* LaPdSb2 in P4/nmm, #129, compare: mixture: RPBE against the same mixture relaxed again energy in RPBE above the mixture of its competing phases -3 meV per atom